First-principles data

Within r²SCAN, Sc5Al3 [I4/mmm] is found to have a net magnetic moment μ of 0.00 μB/atom.

Within r²SCAN, MnFe5Ni6 [Cmmm] is found to have a net magnetic moment μ of 1.85 μB/atom.

Within r²SCAN, BaCo2N2 [I4/mcm] is found to have a net magnetic moment μ of 0.00 μB/atom.

Within r²SCAN+U+rVV10, Mn2Sb3O5I3 [P-1] is found to have a net magnetic moment μ of 0.00 μB/atom.

CuGa2Se3S [P1] was studied in r²SCAN, where its net magnetic moment μ equals 0.06 μB/atom.

Within r²SCAN+U, KMnF4 [P2_1/c] is found to have a net magnetic moment μ of 0.67 μB/atom.

Within r²SCAN+U, Ga2CrPuO8 [Cmmm] is found to have a net magnetic moment μ of 0.33 μB/atom.

Within r²SCAN+U, Rb2U3WO12 [C2/m] is found to have a net magnetic moment μ of 0.00 μB/atom.

La2Mn2Ni15 [R-3m] was studied in r²SCAN, where its net magnetic moment μ equals 0.78 μB/atom.

La8Ni2Ir [C2/m] was studied in r²SCAN, where its net magnetic moment μ equals 0.08 μB/atom.

Within r²SCAN, TiNbMnRh [P4mm] is found to have a net magnetic moment μ of 0.00 μB/atom.

Within r²SCAN, Y3NiSi3 [C2/m] is found to have a net magnetic moment μ of 0.03 μB/atom.

La8N5 [C2/m] was studied in r²SCAN, where its net magnetic moment μ equals 0.00 μB/atom.

Y2Sc3Ni2 [C2/m] was studied in r²SCAN, where its net magnetic moment μ equals 0.00 μB/atom.

BaNi2F6 [P-31m] was studied in r²SCAN+U, where its net magnetic moment μ equals 0.44 μB/atom.

Co2S3 [P-31c] was studied in r²SCAN, where its net magnetic moment μ equals 0.00 μB/atom.

Zr3CoIr2Ga2Al [Amm2] was studied in r²SCAN, where its net magnetic moment μ equals 0.08 μB/atom.

Within r²SCAN, V3Co2Ga2 [R-3m] is found to have a net magnetic moment μ of 0.00 μB/atom.

Within r²SCAN, La3Fe2Pd2Ge4 [Immm] is found to have a net magnetic moment μ of 0.00 μB/atom.

Hf2Ta5Fe6 [R-3m] was studied in r²SCAN, where its net magnetic moment μ equals 0.00 μB/atom.

CoTa2O6 [P321] was studied in r²SCAN+U, where its net magnetic moment μ equals 0.11 μB/atom.

CoIr3 [Imm2] was studied in r²SCAN, where its net magnetic moment μ equals 0.77 μB/atom.

MoFe4 [I4/m] was studied in r²SCAN, where its net magnetic moment μ equals 1.79 μB/atom.

Within r²SCAN, KGdTa2O7 [P4/mmm] is found to have a net magnetic moment μ of 0.00 μB/atom.

Within r²SCAN+rVV10, C30H40FeN2S6 [P-1] is found to have a net magnetic moment μ of 0.00 μB/atom.

Within r²SCAN, ordered Sr0.5Ca0.5N2 [C2] is found to have a net magnetic moment μ of 0.00 μB/atom.

CrRu5Ir6 [Cmmm] was studied in r²SCAN, where its net magnetic moment μ equals 0.00 μB/atom.

Na3Ce2HfS6 [C2/m] was studied in r²SCAN, where its net magnetic moment μ equals 0.00 μB/atom.

Within r²SCAN, Hf5Co2In4 [Pbam] is found to have a net magnetic moment μ of 0.00 μB/atom.

Within r²SCAN+rVV10, C26H26Cu2N8O8 [P-1] is found to have a net magnetic moment μ of 0.01 μB/atom.

Within r²SCAN, CaMn3Ge2 [P6_3/mmc] is found to have a net magnetic moment μ of 0.55 μB/atom.

Within r²SCAN+rVV10, Re2PCl13 [P2_1/m] is found to have a net magnetic moment μ of 0.00 μB/atom.